Calculated properties

gas-phase ion-pair formation e⁻ + HfBr(NMe2) → HfBr⁻ + NMe2⁺ (rearranged) + e⁻ | ωB97M-V//ωB97X-D3(BJ) (remark: not checked against measurements; the spin-orbit correction may lower a closed shell slightly too much) | thermochemical threshold energy at 0 K: 9.27 eV
the gas-phase dissociative ionization e⁻ + SbCl2(OSiMe3) → SbCl(OSiMe3) + Cl⁺ + 2 e⁻ | ωB97M-V//ωB97X-D3(BJ) (remark: not checked against measurements) | thermochemical threshold energy at 0 K: 16.51 eV
gas-phase dissociative ionization e⁻ + VCl3(OSiMe3) → VCl2(OSiMe3) + Cl⁺ + 2 e⁻ | PBE0-D3(BJ)//ωB97X-D3(BJ) (remark: not checked against measurements) | thermochemical threshold energy at 0 K: 16.12 eV
gas-phase dissociative ionization e⁻ + In(NHMe)3 → In(NHMe)2⁺ + NHMe + 2 e⁻ | CCSD(T)//ωB97X-D3(BJ) (remark: not checked against measurements) | thermochemical threshold energy at 0 K: 9.20 eV
the gas-phase dissociative ionization e⁻ + W(NMe2) → W + NMe2⁺ (rearranged) + 2 e⁻ | ωB97M-V//ωB97X-D3(BJ) (remark: not checked against measurements; includes a large, rough spin-orbit shift; a ground state's spin is unsure) | thermochemical threshold energy at 0 K: 9.35 eV
gas-phase dissociative ionization e⁻ + LaEt2(OH) → LaEt2⁺ + OH + 2 e⁻ | PBE0-D3(BJ)//ωB97X-D3(BJ) (remark: not checked against measurements) | thermochemical threshold energy at 0 K: 9.81 eV
gas-phase dissociative ionization e⁻ + Ga(NMe2) → Ga + NMe2⁺ (rearranged) + 2 e⁻ | r²SCAN-D4//ωB97X-D3(BJ) (remark: not checked against measurements) | thermochemical threshold energy at 0 K: 8.97 eV
gas-phase dissociative ionization e⁻ + Zn(dmp)2 → Zn(dmp)⁺ + dmp + 2 e⁻, dmp: 3-dimethylaminopropyl | r²SCAN-D4//ωB97X-D3(BJ) (remark: not checked against measurements) | thermochemical threshold energy at 0 K: 8.82 eV
gas-phase dissociative ionization e⁻ + SiCpCl3 → SiCpCl2⁺ + Cl + 2 e⁻ | CCSD(T)//ωB97X-D3(BJ) (remark: not checked against measurements) | thermochemical threshold energy at 0 K: 11.27 eV
gas-phase dissociative ionization e⁻ + SiEt(NMe2)2 → SiEt(NMe2) + NMe2⁺ (rearranged) + 2 e⁻ | ωB97M-V//ωB97X-D3(BJ) (remark: not checked against measurements) | thermochemical threshold energy at 0 K: 7.89 eV
gas-phase dissociative ionization e⁻ + Y(NH2)(NEtMe)2 → Y(NH2)(NEtMe) + NEtMe⁺ (rearranged) + 2 e⁻ | B2GP-PLYP-D3(BJ)//ωB97X-D3(BJ) (remark: not checked against measurements) | thermochemical threshold energy at 0 K: 8.77 eV
the gas-phase dissociative ionization e⁻ + MoCl5(NiPr2) → MoCl4(NiPr2) + Cl⁺ + 2 e⁻ | r²SCAN-D4//ωB97X-D3(BJ) (remark: not checked against measurements) | thermochemical threshold energy at 0 K: 14.29 eV
gas-phase dissociative ionization e⁻ + B(NH2)(NHtBu)2 → B(NHtBu)2⁺ + NH2 + 2 e⁻ | B2GP-PLYP-D3(BJ)//ωB97X-D3(BJ) (remark: not checked against measurements) | thermochemical threshold energy at 0 K: 9.85 eV
dissociative electron capture by gaseous ZrCl3(OAc) to give ZrCl2(OAc)⁻ and atomic chlorine | CCSD(T)//ωB97X-D3(BJ) (remark: not checked against measurements; a ground state's spin is unsure) | thermochemical threshold energy at 0 K: 3.71 eV
gas-phase dissociative ionization e⁻ + Cr(CO)4(SMe2) → Cr(CO)3(SMe2)⁺ + CO + 2 e⁻ | PBE0-D3(BJ)//ωB97X-D3(BJ) (remark: not checked against measurements; a ground state's spin is unsure) | thermochemical threshold energy at 0 K: 7.85 eV
gas-phase dissociative electron attachment e⁻ + Se(NEt2)(OH) → Se(NEt2) + OH⁻ | CCSD(T)//ωB97X-D3(BJ) (remark: not checked against measurements) | thermochemical threshold energy at 0 K: 0.83 eV
the gas-phase dissociative electron attachment e⁻ + ZrCl3(hmds) → ZrCl2(hmds)⁻ + Cl, hmds: bis(trimethylsilyl)amido | PBE0-D3(BJ)//ωB97X-D3(BJ) (remark: not checked against measurements) | thermochemical threshold energy at 0 K: 4.06 eV
gas-phase dissociative electron attachment e⁻ + InCl2(hfac) → InCl2⁻ + hfac, hfac: hexafluoroacetylacetonato | ωB97M-V//ωB97X-D3(BJ) (remark: not checked against measurements) | thermochemical threshold energy at 0 K: 0.48 eV
gas-phase ion-pair formation e⁻ + AsMe2(OtBu) → AsMe2⁻ + OtBu⁺ (rearranged) + e⁻ | B2GP-PLYP-D3(BJ)//ωB97X-D3(BJ) (remark: not checked against measurements) | thermochemical threshold energy at 0 K: 8.39 eV
gas-phase dissociative electron attachment e⁻ + SbCl2(NEtMe) → SbCl2⁻ + NEtMe | PBE0-D3(BJ)//ωB97X-D3(BJ) (remark: not checked against measurements; a ground state's spin is unsure) | thermochemical threshold energy at 0 K: 0.49 eV
the gas-phase dissociative ionization e⁻ + Cr(CO)4(N2) → Cr(CO)4⁺ + N2 + 2 e⁻ | B2GP-PLYP-D3(BJ)//ωB97X-D3(BJ) (remark: this method's mean absolute error is over its lab check's limit; a ground state's spin is unsure) | thermochemical threshold energy at 0 K: 8.94 eV
the gas-phase dissociative ionization e⁻ + Zr(NMe2)3(SMe) → Zr(NMe2)3 + SMe⁺ (rearranged) + 2 e⁻ | B2GP-PLYP-D3(BJ)//ωB97X-D3(BJ) (remark: not checked against measurements) | thermochemical threshold energy at 0 K: 11.86 eV
gas-phase electron-impact dissociative ionization e + Cr(CO)4(PF3) → Cr(CO)4⁺ + PF3 + 2e | r²SCAN-D4//ωB97X-D3(BJ) (remark: not checked against measurements; a ground state's spin is unsure) | thermochemical threshold energy at 0 K: 9.35 eV
gas-phase ion-pair formation e⁻ + HiPr-fmd → CH3CHNHCHNCH(CH3)2⁺ + CH3⁻ + e⁻, parent molecule: N,N'-diisopropylformamidine | CCSD(T)//ωB97X-D3(BJ) (remark: not checked against measurements) | thermochemical threshold energy at 0 K: 9.13 eV